DFT results

- Fe diffusion in bulk fcc Al: r2SCAN (remark: this method missed its lab check) activation energy for migration of the Fe–vacancy pair on Al sites 1.33 eV, migration barrier of the Fe interstitial or interstitialcy 1.20 eV